Simulation summary

With rev-vdW-DF2, we obtain for the band of the Hf-O stretch of O bonded to three Hf and Mo (mixed with the Hf-O stretch of O bonded to Hf and Mo; Mo-O stretch of O bonded to three Hf and Mo; one mode per cell) at the reacting site before the step O-H* + O-MoO2Cl* → (O)2MoO2* + HCl (earlier: MoO2Cl2 binds at O-H and loses Cl as HCl) on hydroxylated m-HfO2(-111) surface (OH coverage: 2.3 nm⁻² terminal, 2.3 nm⁻² bridging) (A_cell = 1.3 nm²) (remark: not checked against measurements; other bonds also changed, which the equation doesn't show; less sure, as it couples to atoms that were held) an infrared intensity (per cell, field normal to the surface) of 0.5 km/mol. With rev-vdW-DF2, we obtain for an interstitial phosphorus impurity just beneath the (110) face of niobium (1.6 P nm⁻², minimum-energy site for 2.15 Å ≤ depth ≤ 4.3 Å) a vibrational frequency of P in the fixed host (lowest of three modes) of 382 cm⁻¹, a vibrational frequency of P in the fixed host (middle of three modes) of 385 cm⁻¹ and a vibrational frequency of P in the fixed host (highest of three modes) of 505 cm⁻¹. Calculations on a chromium substitutional on lanthanum (Cr_La) in hexagonal La2O3 (N↑ − N↓ equivalent to 0 μB at q = +3 and 1 μB at q = +2) with r²SCAN (remark: such values missed their lab check) yield an emission width at 0 K (electron capture at charge +3) of 0.45 eV. With HSE06 on r2SCAN geometries, we obtain for the metal atom (of those within 4 Å) whose 1s level changes most at interstitial H (charge +1) in amorphous indium gallium zinc oxide with an atomic ratio of In:Ga:Zn = 1:1:2 (remark: such values missed their lab check; a learned potential made the glass; some sites include a lasting rearrangement of the glass) a size of the quadrupole coupling C_Q of ⁶⁷Zn (mean over 17 sites where that is Zn) of 23.6 MHz, a size of the quadrupole coupling C_Q of ⁶⁷Zn (lowest of 17 sites where that is Zn) of 12.9 MHz, a size of the quadrupole coupling C_Q of ⁶⁷Zn (highest of 17 sites where that is Zn) of 50.6 MHz, a scatter (1σ) of the size of the quadrupole coupling C_Q of ⁶⁷Zn (over 17 sites where that is Zn) of 9.2 MHz, a size of the quadrupole coupling C_Q of ⁷¹Ga (mean over 11 sites where that is Ga) of 17.9 MHz and a size of the quadrupole coupling C_Q of ⁷¹Ga (lowest of 11 sites where that is Ga) of 7.2 MHz. Calculations on the complex formed by a silicon substitutional on hafnium and a tantalum substitutional on hafnium (Si_Hf–Ta_Hf) in HfZrO4 (hafnium zirconium oxide) in Pc, #7 (polar orthorhombic, layer-by-layer Hf/Zr ordering on (001), defect charge +1) with r²SCAN (remark: such values missed their lab check) yield an initial-state O 1s binding-energy shift from the perfect crystal (one atom 1.3 Å from the defect's centre) of -0.23 eV, an initial-state O 1s binding-energy shift from the perfect crystal (one atom 1.5 Å from the defect's centre) of -0.02 eV, an initial-state O 1s binding-energy shift from the perfect crystal (one atom 2.1 Å from the defect's centre) of 0.32 eV, an initial-state O 1s binding-energy shift from the perfect crystal (one atom 2.5 Å from the defect's centre, the lower in value of 2 sorts there) of 0.27 eV, an initial-state O 1s binding-energy shift from the perfect crystal (one atom 2.5 Å from the defect's centre, the higher in value of 2 sorts there) of 0.63 eV and an initial-state O 1s binding-energy shift from the perfect crystal (one atom 2.9 Å from the defect's centre, the lower in value of 2 sorts there) of -0.27 eV. With transition-state theory on HSE06-D3(BJ)//r2SCAN+rVV10, we obtain for the reaction CCl4(g) → CCl3* + Cl* (dissociative adsorption; CCl3 goes to the As atom and Cl to the Ga atom) at two bonded surface atoms (bare Ga and bare As) on bare GaAs(110) surface (lateral cell area of 1.35 nm²) (remark: r2SCAN+rVV10 missed its lab check on barriers) a log10 of the rate of crossing the barrier in s⁻¹ (from the gas at 1 Torr, per free site, 400 °C) of 0.9, a log10 of the rate of crossing the barrier in s⁻¹ (from the gas at 1 Torr, per free site, 550 °C) of 1.3, a log10 of the rate of crossing the barrier in s⁻¹ (from the gas at 1 Torr, per free site, 700 °C) of 1.6, a log10 of the rate constant of crossing the barrier in s⁻¹ (from the adsorbed state, 400 °C) of 7.6, a log10 of the rate constant of crossing the barrier in s⁻¹ (from the adsorbed state, 550 °C) of 8.6 and a log10 of the rate constant of crossing the barrier in s⁻¹ (from the adsorbed state, 700 °C) of 9.3. Calculations on Ni solute in MoP (molybdenum phosphide) in P-6m2, #187 (chemical potentials bounded by the elemental phases or spontaneous vacancy formation, competing compounds not considered) with optB86b-vdW on r2SCAN geometries (remark: the same calculation in r2SCAN missed its lab check) yield an equilibrium activation energy of diffusion by Mo vacancies, from its most stable site (Mo-rich) of 6.25 eV and an equilibrium activation energy of diffusion by Mo vacancies, from its most stable site (P-rich) of 4.44 eV. With harmonic transition-state theory on RPBE//rev-vdW-DF2, we obtain for the reaction Hf(CH3)2(Cp)* → Hf(CH3)2* + (Cp)* on Si-terminated HfSi(210) (axes b < c < a) (remark: DFT didn't follow the whole path) a log10 of the forward rate constant in s⁻¹ (200 °C) of -0.1, a log10 of the forward rate constant in s⁻¹ (300 °C) of 2.4, a log10 of the forward rate constant in s⁻¹ (400 °C) of 4.1 and a log10 of the backward rate constant in s⁻¹ (300 °C, per site at unit coverages) of 8.1. Calculations on the complex formed by an yttrium substitutional on aluminum and interstitial hydrogen (Y_Al–H_i) in alpha-Al2O3 (charge 0, spin 1/2, about C1 symmetry, nucleus: O with 4 Al at 1.86 to 1.98 Å and 1 H at 2.01 Å, 2.01 Å from the atom with the most spin) with DD-PBE0 on HSE06 geometries (remark: this charge is never the stable one) yield an isotropic ¹⁷O hyperfine coupling a of -43.8 MHz, an axial ¹⁷O hyperfine coupling b (A∥ = a + 2b) of -10.2 MHz, a quadrupole coupling eQVzz/h of ¹⁷O of 2.33 MHz and a net spin on the atom (in its Voronoi cell) of 0.055 electrons. With LAK on r2SCAN geometries, we obtain for a Zn atom (bonded to 5 O; 3.06 Å from the defect) at interstitial H (charge -1; as a hydroxyl; nearest metals Zn at 2.5 Å, In at 2.5 Å, Zn at 2.5 Å, In at 2.9 Å and Zn at 3.1 Å) in indium zinc oxide (amorphous, 2 In per 1 Zn) (remark: such values missed their lab check; a learned potential made the glass; it may ionize in a larger cell; metals trap two of the electrons, and in HSE06 such forms are almost never as stable as charge +1) a quadrupole coupling C_Q of ⁶⁷Zn of -17.3 MHz. Calculations on thermal ALD of ZrAl3 on Al-terminated D023-ZrAl3(110) from Zr(N(CH3)2)3Cp, then Al(CH3)3 (doses: 10 Pa for 2 s then 100 Pa for 10 s, with 5 s purges) with a mean-field microkinetic model on RPBE//rev-vdW-DF2 (worse than guessing on published processes) (remark: this model missed its lab check; the model has no sink for the precursor's carbon, so any that stays limits growth; no growth of ZrAl3, with solid C favoured; that may be false, as this functional puts deposition too far uphill) yield a net Al growth per cycle (200 °C) of 0.00 atoms/nm² and a net Zr growth per cycle (200 °C) of 0.00 atoms/nm². With RPBE//rev-vdW-DF2, we obtain for the reaction Ta(NH3)(Cp)* → Ta(Cp)* + NH3* on N-terminated ε-TaN(10-11) (remark: this method puts whole depositions too far uphill) a reaction energy (each species adsorbed separately) of -1.21 eV. With r2SCAN ΔSCF on r2SCAN+rVV10 geometries, we obtain for a surface Mo atom (bonded to 10 Mo, and to Ni and C of the adsorbate; 0.1 Å above the adsorbate-free surface's top heavy atom) beside reacted NiCp2 (split into C10H9Ni (on Mo) and H (on Mo)) on uncovered (110) face of molybdenum (adsorbed at a surface density of 0.89 × 10¹⁴ per cm²) (remark: its lab check passed, but had no case like this; other products may be lower) a core-level Mo 3d5/2 binding energy (from the Fermi level, calibrated to one measured line) of 227.85 eV, a core-level Mo 3d5/2 binding-energy shift (relative to the substrate's own line) of -0.05 eV, an initial-state part of the Mo 3d5/2 shift (relative to the substrate's own line) of 0.05 eV and a final-state (screening) part of the Mo 3d5/2 shift (relative to the substrate's own line) of -0.10 eV. With GGA-PBEsol, we obtain for a free-standing 1.27 nm diameter [110] nanowire of Co in Fm-3m (30 atoms per repeat) (remark: not checked against measurements) an excess energy over the bulk crystal (0 K) of 0.577 eV/atom and an excess energy per nominal surface area (0 K) of 2.84 J/m². Calculations on Fe solute in W2C (tungsten carbide) in P-31m, #162 (chemical potentials bounded by the elemental phases or spontaneous vacancy formation, competing compounds not considered) with r²SCAN (remark: this method missed its lab check) yield an equilibrium activation energy of diffusion by W vacancies, from its most stable site (W-rich) of 3.92 eV and an equilibrium activation energy of diffusion by W vacancies, from its most stable site (C-rich) of 3.88 eV. With HSE06 on r2SCAN geometries, we obtain for an O atom (bonded to 2 In and 2 Zn; 2.91 Å from the defect) at an O vacancy holding one H (charge -1; as H on metal; the missing O was bonded to 4 In; nearest metals In at 1.5 Å, In at 2.1 Å, In at 2.2 Å, In at 2.5 Å and Zn at 3.7 Å) in amorphous In-Ga-Zn oxide (In:Ga:Zn = 5:1:6) (remark: such values missed their lab check; a learned potential made the glass; it may ionize in a larger cell; metals trap two of the electrons, and in HSE06 such forms are almost never as stable as charge +1) a quadrupole coupling C_Q of ¹⁷O of -3.12 MHz.